Calculated properties

Formula  Symmetry  Functional  Result
Li2ZnGe3  Pna21, #33  DFT (r2SCAN)  plasmonic figure of merit −ε′/ε″ at 250 nm 0.86; optical reflectivity at a wavelength of 250 nm 64 %; luminous transmittance in daylight (10 nm film) 13 %; reflectance difference between polarizations at 250 nm 7 points
MoCoB  Pnma, #62  DFT (r2SCAN)  plasmonic figure of merit −ε′/ε″ at 250 nm 0.15; optical reflectivity at a wavelength of 250 nm 51 %; luminous transmittance in daylight (10 nm film) 14 %; reflectance difference between polarizations at 250 nm 5 points; ratio of the two largest principal plasma energies (smaller/larger) 0.81